Simulation summary

[HSE06] wurtzite AlN (space group P63mc), Co on Al's site, charge -2, spin 1, about C1 symmetry, nucleus: Al with 4 N at 1.88 to 1.89 Å, 5.02 Å from the atom with the most spin (remark: the isotropic part lacks core polarization): a_iso(²⁷Al) = 2.83 MHz, ²⁷Al anisotropic hyperfine constant b (A∥ = a + 2b) = 0.35 MHz
[r2SCAN on HSE06 geometries] theta-aluminum oxide, Mg substituting for Al neighboring Mg substituting for Al, charge 0, spin 1, on the Al site with 6 O at a mean 1.93 Å and the Al site with 6 O at a mean 1.93 Å, about Ci symmetry, nucleus: Al with 4 O at 1.73 to 1.82 Å, 1.82 Å from the atom with the most spin, mean of 2 alike (remark: the isotropic part lacks core polarization): a_iso(²⁷Al) = -9.99 MHz, ²⁷Al anisotropic hyperfine constant b (A∥ = a + 2b) = 0.47 MHz